Computed values

Rb2TcCl6 (Fm-3m), neutral missing Tc atom, 36-atom simulation cell, with respect to the elemental phases by DFT-PBEsol → defect formation energy 5.38 eV
Ca2Ag5Zn2 (P4/mmm), neutral missing Ag atom (next to 2 Zn), 36-atom simulation cell, with respect to the elemental phases by r2SCAN+SOC (remark: doubtful: it includes the strain energy of another functional's geometry) → defect formation energy 0.58 eV
Mg2CdZn4O7 (R3m), neutral Zn vacancy (site 3 of 4), 42-atom cell, from the pure elements by PET-OMat-S (machine-learned potential) → defect formation energy 5.36 eV
Ba3MgY3Se8 (R-3m), neutral missing Y atom, 30-atom simulation cell, with respect to the elemental phases by r2SCAN+SOC (remark: doubtful: it includes the strain energy of another functional's geometry) → defect formation energy 5.24 eV
Pt4CuSe8 (R-3m), neutral Cu-on-Se antisite (3-fold site), 26-atom cell, from the pure elements by DFT-PBEsol → defect formation energy 2.27 eV
SrMg11Pt (P-1), neutral Pt-on-Mg antisite (next to 8 Mg and 2 Pt), 26-atom cell, from the pure elements by TM (remark: doubtful: it includes the strain energy of another functional's geometry) → defect formation energy -1.23 eV
MgCo (Fd-3m), neutral Co vacancy (site 1 of 2), 24-atom cell, Co-rich by DFT-r2SCAN → defect formation energy 1.06 eV
BaLaCuS2Se (Cmcm), neutral Cu antisite on the S site, 36-atom simulation cell, with respect to the elemental phases by DFT-PBEsol → defect formation energy 4.89 eV
SrGd2O4 (Fd-3m), neutral Gd antisite on the Sr site, 28-atom simulation cell, with respect to the elemental phases by DFT-PBEsol → defect formation energy 0.28 eV
BaPtAuAs2 (P4/nmm), neutral Pt antisite on the As site (5-fold site), 30-atom simulation cell, with respect to the elemental phases by DFT-PBEsol → defect formation energy 1.54 eV
VRh7 (Fm-3m), neutral missing vanadium atom, supercell of 32 atoms, under rhodium-rich conditions by PET-OMat-S (machine-learned potential) → defect formation energy 0.86 eV
SrCaRu2Ge2 (P4mm), neutral interstitial Ru, 24-atom simulation cell, with respect to the elemental phases by DFT-PBEsol → defect formation energy 2.69 eV